1. ZrCl2Br2 [P2/c]: HSE06+D3 (remark: doubtful: two programs disagree under rev-vdW-DF2) lattice parameter b 8.162 Å
2. Ga2AlInO4 [R-3m], 1 + 1 superlattice: r²SCAN cell volume per atom 12 Å³/atom
3. CsCl-type HfRh: HSE06 D(E) averaged from about 0.4 eV below to about 0.4 eV above E_F 0.603 states/eV per atom
4. GdLuO3 [P-3m1], 2 + 2 superlattice: r2SCANh net magnetization 1.4 μ_B/atom
5. CoPdPt6Si2Ge2 [P1], 2 + 2 superlattice: PET-OMat-S (machine-learned potential) bulk modulus B_0 142 GPa
6. InCrFBrCl [Pmmm], 3 + 3 superlattice: r²SCAN crystallographic density D_x 4.486 g/cc, average nearest-neighbor distance 2.492 Å, lattice parameter a 3.960 Å, lattice parameter b 5.363 Å, c-axis length 15.75 Å, mean separation ⟨d⟩ between bromine and its 2 closest neighbors 2.710 Å
7. NaLaNiCuAs2 [P3m1], 1 + 1 superlattice: PBEsol+DMFT largest persistent d-electron local moment in the paramagnet 0.236 Bohr magnetons, highest instantaneous on-site magnetic moment of the d electrons 1.005 Bohr magnetons, mass enhancement m*/m 1.505
8. Cu2C2N2SeS [P3m1], 1 + 1 superlattice: HSE06 m_e* 0.50 m_0
9. Co2PtNi3 [Amm2]: EAM (force field) bulk modulus B_0 190 GPa
10. Rb2K2AgAuP2 [C2], 1 + 1 superlattice: r²SCAN heat of formation -0.5 eV atom⁻¹
11. HfFeZn2Ag2 [P-4m2], 2 + 2 superlattice: r2SCAN+SOC D(E) averaged from about 0.4 eV below to about 0.4 eV above E_F 0.549 states/eV per atom, largest local spin magnetic moment μ_spin 2.803 Bohr magnetons, maximum on-site orbital magnetic moment (absolute value) 0.065 Bohr magnetons
12. NiPtGe4 [P2/m], 1 + 1 superlattice: SevenNet-0 (machine-learned potential) elastic Debye temperature θ_D 207.4 K
13. VIr2Si3 [R3m]: r²SCAN heat of formation -0.6 eV atom⁻¹
14. MoCr5Al2 [P-4m2]: PBEsol theoretical bandgap 0.0 eV
15. GdErB3C2 [Amm2], 1 + 1 superlattice: HISS theoretical bandgap 0.0 eV
16. LaRuGe [P4/nmm]: AM05 D(E) averaged from about 0.4 eV below to about 0.4 eV above E_F 0.701 states/eV per atom
17. K2AlRhSeS3 [Cm], 1 + 1 superlattice: PET-OMAD-S+D3(BJ) (machine-learned potential) bulk modulus B_0 66 GPa
18. Ta4WRu3 [P4/mmm]: r²SCAN D(E) averaged from about 0.4 eV below to about 0.4 eV above E_F 0.833 states/eV per atom
19. SrAgAu4 [P-6m2]: PET-MAD-S 1.6 (machine-learned potential) heat of formation -0.4 eV atom⁻¹
20. LaIrAs [I41md]: PET-MAD-S 1.6 (machine-learned potential) heat of formation -1.1 eV atom⁻¹
21. Zn2HfSnO6 [R3], 2 + 2 superlattice: mBJ hole conductivity effective mass (directional harmonic mean) 2.901 m_0
22. CoNiIr4Si4 [P-3m1], 1 + 1 superlattice: MACE-MPA-0 (machine-learned potential) heat of formation -0.5 eV atom⁻¹
23. NbSeTe, isolated sheet, two layers, turned 180°, Se over a hollow: r2SCAN+rVV10 D(E) averaged from about 0.2 eV below to about 0.2 eV above E_F 0.967 states/eV per atom
24. PbFCl-type LaSeF [P4/nmm]: HSE06 cell volume per atom 20 Å³/atom
25. LiPd2 [Fd-3m]: PET-MAD-S 1.6 (machine-learned potential) cell volume per atom 17 Å³/atom
26. CoPdNi6Ge4 [P4mm], 2 + 2 superlattice: PBEsol heat of formation -0.3 eV atom⁻¹
27. Au2NiRhO4 [R-3m], 2 + 2 superlattice: PBEsol cell volume per atom 12 Å³/atom
28. WC-type RuC: PBEsol heat of formation 0.5 eV atom⁻¹
29. anti-Ruddlesden–Popper Ca4As2O [I4/mmm]: PBEsol cell volume per atom 22 Å³/atom
30. ScNbN2 [R3m]: HSEsol+SOC theoretical bandgap 0.5 eV
31. V3Mo3Si2 [R-3], 2 + 2 superlattice: PBEsol theoretical bandgap 0.0 eV
32. Al3Ga3N3P2As [Pm], 1 + 1 superlattice: HSE06 (remark: doubtful: it includes the strain energy of another functional's geometry) heat of formation -0.6 eV atom⁻¹